Computed values

When Au2Pd (Cmmm, orthorhombic) is calculated with DFT-PBEsol, the electronic density of states near the Fermi level (within about 0.4 eV) is 0.476 states/eV per atom and the relative energy vs. I4/mmm ordering is -10.87 meV atom⁻¹.